First-principles data

* gas-phase dissociation ZnMe(CH2tBu) → Zn(CH2tBu) + CH3: PBE0-D3(BJ)//ωB97X-D3(BJ) (remark: not checked against measurements) bond dissociation energy at 0 K 3.00 eV
* gas-phase dissociation MeNHNH2 → NHMe + NH2, parent molecule: methylhydrazine: PBE0-D3(BJ)//ωB97X-D3(BJ) (remark: not checked against measurements) bond dissociation energy at 0 K 2.62 eV
* vapor-phase elimination of atomic F from SbF₄ to give SbF₃: CCSD(T)//ωB97X-D3(BJ) (remark: not checked against measurements) bond dissociation energy at 0 K 1.70 eV
* gas-phase dissociation SeCl(OEt) → Se(OEt) + Cl: CCSD(T)//ωB97X-D3(BJ) (remark: not checked against measurements) bond dissociation energy at 0 K 2.63 eV
* gas-phase dissociation MeOCH2CH2OMe → CH2OMe + CH2OMe, parent molecule: 1,2-dimethoxyethane: B2GP-PLYP-D3(BJ)//ωB97X-D3(BJ) (remark: not checked against measurements) bond dissociation energy at 0 K 3.38 eV
* vapor-phase elimination of atomic O from AsO(OH) to give As(OH): ωB97M-V//ωB97X-D3(BJ) (remark: not checked against measurements) bond dissociation energy at 0 K 5.56 eV
* the gas-phase dissociation AlMe2(AsH3) → AlMe(AsH3) + CH3: B2GP-PLYP-D3(BJ)//ωB97X-D3(BJ) (remark: not checked against measurements) bond dissociation energy at 0 K 2.05 eV
* gas-phase dissociation GaMe(iPr) → GaMe + iPr: ωB97M-V//ωB97X-D3(BJ) (remark: not checked against measurements) bond dissociation energy at 0 K 0.96 eV